Compound, Space group, Theory, Modulus of elasticity in shear [GPa], Elastic modulus (E) [GPa], lab value
Li₂CoN, No. 12, r2SCAN meta-GGA, 34, 87, -
CoMoTeO6, P21212, r²SCAN+U+rVV10, 36, 92, -
Be₃WN₄, No. 186, r²SCAN+rVV10, 117, 293, -
Zr3Fe4Al12, P63/mmc, r2SCAN meta-GGA, 95, 224, -
CaCu₂O₄, No. 72, r2SCAN meta-GGA, 28, 74, -
Ta3Nb5GaGe7As8, Pm, r2SCAN meta-GGA, 99, 244, -
Sr₅Mg₂₄Si₁₈, No. 65, DFT-LDA, 40, 98, -
CdZn₂Cl₅, No. 12, r²SCAN+rVV10, 10, 25, -
LaHI₂, No. 194, r²SCAN+rVV10, 14, 35, -
Bi₁₃O₂₀, No. 197, r2SCAN meta-GGA, 33, 83, -
Ba₈Zr₃Sb₄O₂₄, No. 221, r2SCAN meta-GGA, 88, 217, -
BaPb2F6, Pnma, r²SCAN+U, 11, 31, -
BeSnAs₂, No. 33, r2SCAN meta-GGA, 46, 113, -
Ti2OsO6, Pbcn, r2SCAN meta-GGA, 95, 252, -
Ni₆IrZn₃Ga₂, No. 1, r2SCAN meta-GGA, 74, 197, -
NaMg₆GaS₈, No. 225, r2SCAN meta-GGA, 52, 126, -
titanium dioxide, No. 12, r2SCAN meta-GGA, 38, 99, "TiO2 (phase not stated): shear modulus = 113 GPa (polycrystal, 298 K); TiO2 (tetragonal): Young's modulus = 287 GPa (293 K, polycrystal average from single-crystal data)"
rubidium stannate, No. 63, r2SCAN meta-GGA, 18, 48, -
Cu3B7O12, F-43c, r²SCAN+U, 46, 121, -
SrInNb2O6, Fm-3m, r2SCAN meta-GGA, 97, 249, -
patrónite (vanadium tetrasulfide), -, r²SCAN+rVV10, 11, 29, -
nickel aluminate, No. 91, r²SCAN+U, 121, 308, -
CaPbBi2Te5, P3m1, r2SCAN meta-GGA, 9, 23, -
Tm₃TaPt₁₂, No. 123, r2SCAN meta-GGA, 94, 247, -